## ErP (Fm-3m)
PBEsol results
remark: not the ground state
lattice constant a: 5.555 Å
density: 7.681 g/cm³
mean distance to the nearest neighbour: 2.777 Å
shortest distance from Er to its first shell of neighbours: 2.777 Å
longest distance from Er to its first shell of neighbours: 2.777 Å
experimental value: a = 5.606 Å (NaCl type), density 7.472 g/cm³ (X-ray)

## SrCdH4F8 (F222)
HSE06 results
lattice constant a: 5.604 Å
lattice constant b: 10.38 Å
lattice constant c: 11.13 Å
density: 3.653 g/cm³
mean distance to the nearest neighbour: 1.319 Å